Formula, System, Theory, Remark, Effective correlation energy U_eff at charge state +1 [eV]
O monovacancy close to the am-SiO2/beta-Ga2O3(-201) heterointerface, "6.1 Å into β-Ga2O3 from interface 1, site bonded to 4 Ga", HSE06 hybrid DFT, one site in one model; not converged with the cell's size; this method missed its lab check, -1.00